DFT results

Formula, Space group, Functional, Volume per atom [A^3/atom]
HfSTe, P2/m, r²SCAN+D3(BJ), 26.6